{"compound": "the gas-phase ion-pair formation e⁻ + GeEtCl → GeCl⁻ + C2H5⁺ + e⁻", "method": "r2SCAN-D4//ωB97X-D3(BJ)", "remark": "not checked against measurements", "Eth (thermochemical, 0 K) [eV]": 9.22}
{"compound": "perovskite CaTiO3 with 4 Y for Ca and 4 Al for Ti in 8 formula units", "system": "one quasi-random cell, stress-free, space group P1, pseudocubic axes a ≤ b ≤ c", "method": "DFT-PBEsol", "remark": "not checked against measurements; the perovskite cell's tilts and polarity may come from its cation order", "avg. ∠M–X–M (X = anion linking MX₆ octahedra) [°]": 152.2, "maximum lattice angle deviation from 90° [°]": 1.6}